Simulation summary

## bare Ru(0001) versus amorphous Si3N4 with 4.3 F and 4.3 NH per nm², initial uptake of tricarbonyl(trimethylenemethane)ruthenium after the inhibitor aniline (100 Pa; a full layer wherever it stays), precursor gas at 10 Pa
transition-state theory on optB88-vdW//r2SCAN+rVV10 (no better than guessing on published processes) results
remark: r2SCAN+rVV10 missed its lab check on sticking probabilities; first steps on ideal surfaces, not a film's selectivity; one patch of a glass that a learned potential made; the limits are for a further step that takes 1 s or no time; the slab has a lower form; this approach missed its lab check on selectivity; uptake on Ru(0001) may be too high; uptake on fluorinated Si3N4 may be too low
lower limit of log10 of the uptake rate on Ru(0001) over that on fluorinated Si3N4 (250 °C): 10.9
lower limit of log10 of the uptake rate on Ru(0001) over that on fluorinated Si3N4 (350 °C): 9.9
upper limit of log10 of the uptake rate on Ru(0001) over that on fluorinated Si3N4 (250 °C): 13.4
upper limit of log10 of the uptake rate on Ru(0001) over that on fluorinated Si3N4 (350 °C): 12.7